Computed values

When a surface Ta atom (bonded to 5 N, and to Sn of the adsorbate; 0.6 Å below the adsorbate-free surface's top heavy atom) beside reacted SnCl4 (split into Cl2Sn (on Ta) and 2 × Cl (on Ta)) on distorted form of the adsorbate-free c-TaN(100) surface (surface coverage 0.65 nm⁻²) is calculated with r2SCAN ΔSCF on r2SCAN+rVV10 geometries (remark: its lab check passed, but had no case like this; the thin slab distorts; the surface is metastable, as it has a lower form; the slab is probably too thin, so it may be 0.4 eV off; its calibration, in a metal, may not carry over; other products may be lower), the Ta 4f7/2 core-level binding energy relative to EF (calibrated against one experimental peak) is 23.47 eV. When a surface Ta atom (bonded to 10 Ta, and to 2 C and O of the adsorbate; level with the adsorbate-free surface's top heavy atom) beside the adsorbed product of the step W(CO)5* → W(CO)4* + CO* (earlier: W(CO)6 dissociates at its bond to CO) on bare Ta(110) (coverage 0.81 per nm²) is calculated with PBEsol ΔSCF on r2SCAN+rVV10 geometries (remark: its lab check passed, but had no case like this; the product may have lower forms), the Ta 4f7/2 core-level binding energy relative to EF (calibrated against one experimental peak) is 22.07 eV and the Ta 4f7/2 BE shift from the substrate signal is 0.50 eV.